Simulation summary

Ti3InN (space group C2/m); DFT-HSE06 (remark: doubtful: it includes the strain energy of another functional's geometry); formation energy from the elements: -0.9 eV per atom
ordered TiSnS0.5Se3.5 (space group Cm); HSE06+D3(BJ) (remark: doubtful: it includes the strain energy of another functional's geometry); formation energy from the elements: -0.8 eV per atom
TiNi3Si4 (space group Pmc21); vdW-DF-cx (remark: doubtful: it includes the strain energy of another functional's geometry); formation energy from the elements: -0.5 eV per atom
SrPd3Ga (space group P4/nmm); DFT-r2SCAN; formation energy from the elements: -0.6 eV per atom
YCo3NiSn6 (space group Cm); DFT-r2SCAN; formation energy from the elements: -0.2 eV per atom
Ca4Ir2PdPtN4 (space group Fmmm); PET-OMat-S (machine-learned potential); formation energy from the elements: -0.7 eV per atom
InGa3Al2N6 (space group P31m); DFT-r2SCAN; formation energy from the elements: -0.9 eV per atom
Ti3Te2Se2 (space group Pm); DFT-r2SCAN; formation energy from the elements: -1.1 eV per atom